{"formula": "MnCuRbS2", "sg": "I-4m2", "xc": "r2SCAN", "electrons per atom (filled shells, S 3p)": 5.1, "band centre from the valence band top (filled shells, S 3p) [eV]": -3.39}
{"formula": "Ca2LiNaCl6", "sg": "R3", "xc": "r²SCAN+rVV10", "electrons per atom (filled shells, Cl 3p)": 5.8, "band centre from the valence band top (filled shells, Cl 3p) [eV]": -1.00}
{"formula": "PuCoSrO5", "sg": "C2/c", "xc": "r²SCAN+U", "electrons per atom (filled shells, O 2p)": 4.8, "band centre from the valence band top (filled shells, O 2p) [eV]": -2.85}
{"formula": "PtBaAs2", "sg": "P2/m", "xc": "r²SCAN+rVV10", "electrons per atom (filled shells, As 4p)": 3.8, "band centre from the Fermi level (filled shells, As 4p) [eV]": -3.56}
{"formula": "NpBiK2O6", "sg": "Fm-3m", "xc": "r2SCAN", "electrons per atom (filled shells, K 3p)": 6.0, "band centre from the valence band top (filled shells, K 3p) [eV]": -12.49, "electrons per atom (filled shells, Bi 6s)": 1.7, "band centre from the valence band top (filled shells, Bi 6s) [eV]": -8.06, "electrons per atom (filled shells, Bi 6p)": 1.2, "band centre from the valence band top (filled shells, Bi 6p) [eV]": -4.09}
{"formula": "LaCF", "sg": "C2/m", "xc": "r2SCAN", "electrons per atom (filled shells, F 2p)": 5.5, "band centre from the Fermi level (filled shells, F 2p) [eV]": -7.42}
{"formula": "Pt3MgLa2Si4", "sg": "P-4m2", "xc": "r2SCAN", "electrons per atom (filled shells, Si 3p)": 3.0, "band centre from the Fermi level (filled shells, Si 3p) [eV]": -3.40}
{"formula": "Ra2Cu2Cm2Ti2O11", "sg": "P4/mmm", "xc": "r²SCAN+U", "electrons per atom (filled shells, Cu 3d)": 9.2, "band centre from the valence band top (filled shells, Cu 3d) [eV]": -4.38, "electrons per atom (filled shells, Cm 6d)": 1.1, "band centre from the valence band top (filled shells, Cm 6d) [eV]": -3.82, "electrons per atom (filled shells, Cm 5f)": 7.1, "band centre from the valence band top (filled shells, Cm 5f) [eV]": -1.79}
{"formula": "PaMn2Na3Te6", "sg": "C2/m", "xc": "r²SCAN+rVV10", "electrons per atom (filled shells, Mn 3d)": 5.4, "band centre from the valence band top (filled shells, Mn 3d) [eV]": -3.13, "electrons per atom (filled shells, Pa 6d)": 2.8, "electrons per atom (filled shells, Pa 5f)": 1.7, "band centre from the valence band top (filled shells, Pa 5f) [eV]": -1.11, "electrons per atom (filled shells, Te 5s)": 1.8}
{"formula": "C14H20BN", "sg": "P21/m", "xc": "r²SCAN+rVV10", "electrons per atom (filled shells, C 2p)": 3.0, "band centre from the valence band top (filled shells, C 2p) [eV]": -4.47, "electrons per atom (filled shells, H 1s)": 0.8, "band centre from the valence band top (filled shells, H 1s) [eV]": -5.15, "electrons per atom (filled shells, B 2p)": 1.9, "band centre from the valence band top (filled shells, B 2p) [eV]": -3.27}
{"formula": "Sr6PdN", "sg": "C2/m", "xc": "r²SCAN+rVV10", "electrons per atom (filled shells, Pd 4d)": 9.8, "band centre from the Fermi level (filled shells, Pd 4d) [eV]": -2.97, "electrons per atom (filled shells, N 2p)": 4.9, "band centre from the Fermi level (filled shells, N 2p) [eV]": -2.17}
{"formula": "Mn2VTiAs4", "sg": "P2/m", "xc": "r2SCAN", "electrons per atom (filled shells, Ti 3d)": 2.9, "band centre from the Fermi level (filled shells, Ti 3d) [eV]": -2.27, "electrons per atom (filled shells, V 3d)": 3.9, "band centre from the Fermi level (filled shells, V 3d) [eV]": -1.98, "electrons per atom (filled shells, Mn 3d)": 5.5, "band centre from the Fermi level (filled shells, Mn 3d) [eV]": -3.38}